Within DFT (PBEsol), TaMoRhCo [Pmmm, #47] (pressure: 7.5 GPa) is found to have a near-Fermi-level density of states (DOS, window half-width ≈ 0.2 eV) of 0.865 states/eV per atom and an average Fermi velocity of 4.800 10⁵ m/s.
Within r2SCAN meta-GGA, Ga4As3P [P-43m] is found to have a G$_{H}$ of 49.79 GPa, a polycrystalline Young's modulus (Hill) of 122.6 GPa, a stiffness matrix element C11 of 123.4 GPa, a stiffness matrix element C12 of 52.17 GPa and a stiffness matrix element C44 of 62.33 GPa.